Crystal  Case  Functional  Remark  Result
amorphous InGaZnO4  Ga atom (bonded to 4 O; to 5 O without the defect; 2.28 Å from the defect) at an O vacancy (charge +2; the missing O was bonded to 2 Ga and 1 Zn; nearest metals Zn at 1.8 Å, Ga at 2.2 Å, Ga at 2.3 Å, Zn at 2.9 Å and Zn at 3.4 Å)  r2SCAN meta-GGA  such values missed their lab check; a learned potential made the glass  quadrupole coupling C_Q of ⁷¹Ga -12.3 MHz; field-gradient asymmetry η 0.71
gas-phase reaction SiMe(OMe)3 + H2O → SiMe(OH)(OMe)2 + MeOH  -  ωB97M-V//PBE0-D3(BJ)  not checked against measurements  reaction enthalpy at 298 K 1.6 kJ/mol; Gibbs energy of reaction at 298 K and 1 bar -3 kJ/mol; Gibbs energy of reaction at 500 K and 1 bar -8 kJ/mol; Gibbs energy of reaction at 700 K and 1 bar -13 kJ/mol
clean tungsten (110) surface  (dimethylamino)dimethyl(octyl)silane adsorbed, 1.48 nm² periodic slab, gas held at 10 Pa  transition-state theory on rev-vdW-DF2//r2SCAN+rVV10  this method missed its lab check on desorption; crowded by its periodic images  log10 of the equilibrium fractional coverage by the intact molecule, ignoring reactions (250 °C) 0.0
gaseous SiCl4(NMe3)  -  PBE0-D3(BJ)  -  Si-Cl distance (centre to ligand) 2.023 Å; Si-N distance (centre to ligand) 3.374 Å; intrinsic atomic orbital charge on the central Si 1.13 e; Bader charge on the central Si 2.96 e